Computed values

According to vdW-DF-cx, cubic Laves phase lanthanum dialuminide [No. 227] has a near-Fermi-level density of states (DOS, window half-width ≈ 0.2 eV) of 0.639 states/eV per atom, a G_Hill of 47.55 GPa, a Young's modulus E in the Hill approximation of 116.6 GPa, a c11 of 145.4 GPa, a c12 of 33.78 GPa and a c44 of 42.72 GPa. When LaAl2 (Fd-3m) is measured, the C11 is 144 GPa. At the DFT-LDA level, Nb [Fm-3m] shows a near-Fermi-level density of states (DOS, window half-width ≈ 0.2 eV) of 1.502 states/eV per atom and a mean magnitude of the group velocity on the Fermi surface of 5.082 10⁵ m/s. According to DFT (PBEsol), CoSi2 (cobalt disilicide) [No. 191] (under 4 GPa) has a near-Fermi-level density of states (DOS, window half-width ≈ 0.2 eV) of 0.927 states/eV per atom, a mean magnitude of the group velocity on the Fermi surface of 3.740 10⁵ m/s and an enthalpy relative to the P-3m1 phase of 510.7 meV per atom. According to BLYP, Pd2Si (palladium silicide) [No. 225] ((001) biaxial strain, ε = +1.5%) has a near-Fermi-level density of states (DOS, window half-width ≈ 0.2 eV) of 0.489 states/eV per atom, a mean magnitude of the group velocity on the Fermi surface of 6.877 10⁵ m/s, a strain energy Es of -2.244 meV per atom and a mean in-plane stress σ∥ (positive = tensile) of 0.226 GPa. According to r2SCAN meta-GGA, iron nickel boride (FeNiB2) [No. 38] (under uniaxial strain of +2.4% in the [010] direction) has a near-Fermi-level density of states (DOS, window half-width ≈ 0.2 eV) of 0.263 states/eV per atom, a mean magnitude of the group velocity on the Fermi surface of 4.666 10⁵ m/s, an electron spin polarization in an energy window around EF of 21.22 % and a largest local spin magnetic moment μ_spin of 1.487 μ_B. According to DFT-LDA, rubidium lithium calcium selenide (RbLi2CaSe4) [No. 107] (lattice parameters set to RbLi2BaSe4 values) (remark: doubtful) has a near-Fermi-level density of states (DOS, window half-width ≈ 0.2 eV) of 0.241 states/eV per atom. At the DFT (PBE) level, W3Mo2 [I4/mmm] shows a near-Fermi-level density of states (DOS, window half-width ≈ 0.2 eV) of 0.520 states/eV per atom. According to PW91, full-Heusler Co2FeAl (remark: doubtful) has a near-Fermi-level density of states (DOS, window half-width ≈ 0.2 eV) of 0.262 states/eV per atom and an electron spin polarization in an energy window around EF of 61.12 %. According to AM05, ordered W0.5Mo0.5Rh3 [No. 187] has a near-Fermi-level density of states (DOS, window half-width ≈ 0.2 eV) of 0.804 states/eV per atom. According to DFT (PBE), the Fe-Au compound FeAu7 [No. 229] has a near-Fermi-level density of states (DOS, window half-width ≈ 0.2 eV) of 0.822 states/eV per atom, an electron spin polarization in an energy window around EF of -55.81 % and a largest local spin magnetic moment μ_spin of 3.105 μ_B. At the AM05 level, ordered PtGe0.5Si0.5 [No. 11] ((001) biaxial strain, ε = -0.5%) shows a near-Fermi-level density of states (DOS, window half-width ≈ 0.2 eV) of 0.245 states/eV per atom, a strain energy Es of 0.563 meV per atom and a mean in-plane stress σ∥ (positive = tensile) of -1.302 GPa. At the r2SCAN meta-GGA level, thorium osmium boride (ThOs2B2) [No. 70] shows a near-Fermi-level density of states (DOS, window half-width ≈ 0.2 eV) of 0.281 states/eV per atom. At the DFT (PBEsol) level, cobalt silver tin antimonide (CoAgSnSb) [No. 31] shows a near-Fermi-level density of states (DOS, window half-width ≈ 0.2 eV) of 0.653 states/eV per atom, an electron spin polarization in an energy window around EF of -18.90 % and a largest local spin magnetic moment μ_spin of 0.590 μ_B. According to LDA (VWN), Pt2Mo-type VNi2 [No. 71] has a near-Fermi-level density of states (DOS, window half-width ≈ 0.2 eV) of 0.899 states/eV per atom and a mean magnitude of the group velocity on the Fermi surface of 3.351 10⁵ m/s. According to DFT (PBEsol), the Fe-Co compound Fe7Co [No. 187] (under 4 GPa) has a near-Fermi-level density of states (DOS, window half-width ≈ 0.2 eV) of 1.249 states/eV per atom. According to DFT-LDA, the Ti-Mo-Al compound TiMoAl6 [No. 123] has a near-Fermi-level density of states (DOS, window half-width ≈ 0.2 eV) of 0.360 states/eV per atom. According to r2SCAN meta-GGA, lanthanum chromium nickel oxide (La2CrNiO6) [No. 225] has a near-Fermi-level density of states (DOS, window half-width ≈ 0.2 eV) of 0.644 states/eV per atom, an electron spin polarization in an energy window around EF of 100 % and a largest local spin magnetic moment μ_spin of 2.402 μ_B. At the DFT-LDA level, yttrium aluminum silicide (Y2AlSi2) [No. 71] (under uniaxial strain of +4.5% in the [010] direction) shows a near-Fermi-level density of states (DOS, window half-width ≈ 0.2 eV) of 0.500 states/eV per atom. At the DFT (PBEsol) level, zinc blende hafnium nitride shows a near-Fermi-level density of states (DOS, window half-width ≈ 0.2 eV) of 0.317 states/eV per atom and a mean magnitude of the group velocity on the Fermi surface of 7.499 10⁵ m/s. According to r2SCAN meta-GGA, strontium palladium germanide (SrPd2Ge2) [No. 139] has a near-Fermi-level density of states (DOS, window half-width ≈ 0.2 eV) of 0.516 states/eV per atom. At the DFT-LDA level, Ni2B (dinickel boride) [No. 140] ((110) biaxial strain, ε = +2%) shows a near-Fermi-level density of states (DOS, window half-width ≈ 0.2 eV) of 0.622 states/eV per atom, a strain energy Es of 10.18 meV per atom and a mean in-plane stress σ∥ (positive = tensile) of 9.580 GPa. According to r2SCAN meta-GGA, B2 YCu has a near-Fermi-level density of states (DOS, window half-width ≈ 0.2 eV) of 0.554 states/eV per atom and a mean magnitude of the group velocity on the Fermi surface of 6.267 10⁵ m/s. According to DFT (PBE), the Ag-Cu-Sn compound AgCu2Sn [No. 216] (under 4 GPa) has a near-Fermi-level density of states (DOS, window half-width ≈ 0.2 eV) of 0.210 states/eV per atom and a mean magnitude of the group velocity on the Fermi surface of 12.60 10⁵ m/s. According to optB86b-vdW, ordered Hf0.5Zr0.5W0.5Mo1.5 [No. 160] ((0001) biaxial strain, ε = +1.5%) has a near-Fermi-level density of states (DOS, window half-width ≈ 0.2 eV) of 0.523 states/eV per atom. At the DFT (PBEsol) level, ordered Zr0.25Ti0.75Si0.75Ge0.25 [No. 6] ((001) biaxial strain, ε = +0.8%) shows a near-Fermi-level density of states (DOS, window half-width ≈ 0.2 eV) of 0.294 states/eV per atom, a strain energy Es of 1.601 meV per atom and a mean in-plane stress σ∥ (positive = tensile) of 2.147 GPa. At the DFT (PBE) level, strontium ruthenium zirconium oxide (Sr2RuZrO6) [No. 123] (under 8 GPa) shows a near-Fermi-level density of states (DOS, window half-width ≈ 0.2 eV) of 0.285 states/eV per atom. At the WC level, titanium chromium nitride (TiCr3N4) [No. 221] (remark: not the ground state) shows a near-Fermi-level density of states (DOS, window half-width ≈ 0.2 eV) of 0.736 states/eV per atom, an electron spin polarization in an energy window around EF of 50.67 % and a largest local spin magnetic moment μ_spin of 2.215 μ_B. At the rev-vdW-DF2 level, tantalum platinum selenide (TaPtSe4) [No. 12] shows a near-Fermi-level density of states (DOS, window half-width ≈ 0.2 eV) of 0.547 states/eV per atom. According to DFT (PBE), lithium iron sulfide (LiFeS2) [No. 164] ([0001]–[1-100] shear strain: +1.8%) has a near-Fermi-level density of states (DOS, window half-width ≈ 0.2 eV) of 0.830 states/eV per atom, a mean magnitude of the group velocity on the Fermi surface of 1.271 10⁵ m/s, an electron spin polarization in an energy window around EF of -97.27 % and a largest local spin magnetic moment μ_spin of 0.946 μ_B. According to rSCAN, the Cu-Al compound Cu3Al [No. 59] ((001) plane strained biaxially by -3%, remaining dimensions unchanged) has a near-Fermi-level density of states (DOS, window half-width ≈ 0.2 eV) of 0.280 states/eV per atom. At the DFT (PBE) level, tantalum molybdenum chromium nitride (TaMo2CrN4) [No. 156] (under 9 GPa) (remark: doubtful) shows a near-Fermi-level density of states (DOS, window half-width ≈ 0.2 eV) of 0.383 states/eV per atom. According to rev-vdW-DF2, Pt (platinum) (under 16 GPa) has a near-Fermi-level density of states (DOS, window half-width ≈ 0.2 eV) of 1.719 states/eV per atom and a mean magnitude of the group velocity on the Fermi surface of 4.455 10⁵ m/s.